Computed values

[HSE06] K2ZnO2 (Ibam): calculated lowest direct bandgap = 3.81 eV